Calculated properties

r2SCAN gives Co substituting for Mo at the coincidence interface of tetragonal MoSi2(110) with β-Si3N4(0001) (substituting on the most open Mo site, one solute atom per 0.53 nm², matched at 3:1 surface cells, rotated by 29.9°, Si3N4 strained by 3.1% and 2.8%) (remark: not checked against measurements; an idealized interface, with no sites tried inside the Si3N4) an E_seg relative to a substitutional site in bulk MoSi2 (negative if bound) of -2.73 eV. transition-state theory with Eckart tunneling on ωB97M-V//ωB97X-D3(BJ) gives the isolated-molecule (gas-phase) reaction Mo(N(CH3)2)4 + N2H4 → Mo(N(CH3)2)3(NH2NH) + HN(CH3)2 (remark: this method missed its lab check on rates) a common logarithm of the high-pressure limiting rate coefficient in cm³ molecule⁻¹ s⁻¹ at 100 °C of -21.1, a common logarithm of the high-pressure limiting rate coefficient in cm³ molecule⁻¹ s⁻¹ at 200 °C of -19.8, a common logarithm of the high-pressure limiting rate coefficient in cm³ molecule⁻¹ s⁻¹ at 300 °C of -18.9 and a common logarithm of the high-pressure limiting rate coefficient in cm³ molecule⁻¹ s⁻¹ at 400 °C of -18.1. r2SCAN gives H at an interstitial site in amorphous Ga-Sn oxide (Ga:Sn = 1:1 at. ratio) (q = -1, hydroxyl with O–Ga = 1.93 Å and O–Sn = 2.11 Å, next O at 1.3 Å from H) (remark: a learned potential made the glass; this method's wavenumbers just missed their lab check) an O-H stretching frequency in the harmonic approximation of 1752 cm-1, a length of the O–H bond of 1.083 Å and a net Bader charge of H of 0.65 e. PBEsol ΔSCF on r²SCAN+rVV10 geometries predicts that an O atom (bonded to H and P; donating an H bond to O) of intact adsorbed BuPO3H2 on a-SiO2 with F coverage of 4.1 nm⁻² (at a coverage of 0.69/nm²) (remark: its lab check passed, but had no case like this; one small patch, and a learned potential made the glass; the surface is metastable, as it has a lower form) has an O 1s binding energy (referenced to the vacuum level of the adsorbate-free surface, calibrated to one measured line) of 539.68 eV and a binding energy offset of the oxygen 1s photoemission peak from the substrate's own peak of 0.91 eV.